| crystal | symmetry | functional | result |
|---|---|---|---|
| Cl$_{4}$Mg$_{5}$Na$_{4}$Se$_{5}$ | I4/mmm | r²SCAN | density 3.29 g/cm³; energy above competing phases 22 meV/atom; cohesive energy 3.43 eV/atom |
| AlSc$_{2}$ | P6$_{3}$/mmc | r²SCAN | share of sunlight that a flat surface absorbs 47 %; plasmonic quality −ε1/ε2 at 633 nm 0.14; reflectance at 633 nm 50 %; share of daylight that a film 10 nm thick passes 34 % |
| GaSbO4 | P-421m | HSE06 | volume 10.7 Å³/atom |
| ordered CaMg$_{0.5}$Cd$_{0.5}$ | P4/mmm | GGA-PBEsol | resistivity at 300 K 12.9 μΩ cm |